DFT results

orthorhombic YbLaSeS₂ [Cmc2₁, No. 36] by DFT (PBEsol) → hole mass (harmonic mean over directions) 0.490 m_e, shear modulus (Hill average) 38.24 GPa, Young's modulus (Hill average) 98.60 GPa, highest zone-centre vibration of the computed cell 340.8 cm⁻¹, energy of mixing from LaYbS3 and LaYbSe3 in the Cmcm structure -11.93 meV/atom, Poisson's ratio (Hill average) 0.289
rhombohedral Al₅PAsSb₃ [R3m, No. 160] by DFT (PBEsol) → hole mass (harmonic mean over directions) 0.214 m_e, shear modulus (Hill average) 32.73 GPa, Young's modulus (Hill average) 83.26 GPa, elastic constant C11 109.0 GPa, elastic constant C12 37.83 GPa
monoclinic Hg₂Ag₄SeSI₄ [Cm, No. 8] by MGGAC → hole mass (harmonic mean over directions) 2.408 m_e
monoclinic As₂S₂O [C2, No. 5] by TASK → hole mass (harmonic mean over directions) 1.090 m_e